According to transition-state theory on r2SCAN+rVV10 (no better than guessing on published processes), the initial uptake of MoCl5 after the inhibitor trimethoxy(propyl)silane (100 Pa; a layer with a one-molecule gap in each cell wherever it stays) on Cu2O(100) with 5.6 bridging OH per nm² (a model of copper's native oxide) versus amorphous SiO2 with 4.1 OH per nm² (precursor at 10 Pa) (remark: this method missed its lab check on sticking probabilities; first steps on ideal surfaces, not a film's selectivity; one patch of a glass that a learned potential made; the slab has a lower form; this approach missed its lab check on selectivity; uptake on SiO2 may be too low; uptake on oxidised Cu may be too high) has a log10 of the uptake rate on oxidised Cu over that on SiO2 (250 °C) of 1.0, a log10 of the uptake rate on oxidised Cu over that on SiO2 (400 °C) of 1.8 and a log10 of the uptake rate on oxidised Cu over that on SiO2 (550 °C) of 2.2.